Within PBEsol on HSE06 geometries, an Y–vacancy defect pair (Y(Al)–V(N)) in 2H-AlN (charge -1, spin 1, about Cs symmetry, nucleus: N with 4 Al at 1.86 to 1.95 Å, 3.65 Å from the atom with the most spin, mean of 2 alike) (remark: the ground state is unsure) is found to have an isotropic part of the nitrogen-14 hyperfine tensor of 11.8 MHz, a ¹⁴N dipolar HFCC A_dip (A∥ = A_iso + 2A_dip) of 1.21 MHz, a ¹⁴N nuclear quadrupole coupling constant of 0.15 MHz and a spin-up minus spin-down electron count in the atom's Voronoi cell of 0.059 electrons.

An Al–Si defect pair (Al(B)–Si(B)) in h-BN (space group P63/mmc) (at the measured lattice, charge 0, spin 1/2, about C1 symmetry, nucleus: N with 1 B at 1.41 Å, 1 Si at 1.68 Å and 1 Al at 1.75 Å, 1.68 Å from the atom with the most spin) was studied in r2SCAN on HSE06 geometries (remark: in a test radical the isotropic part was over 25% off the all-electron value), where its isotropic part of the nitrogen-14 hyperfine tensor equals 16.7 MHz and its ¹⁴N dipolar HFCC A_dip (A∥ = A_iso + 2A_dip) equals 5.33 MHz.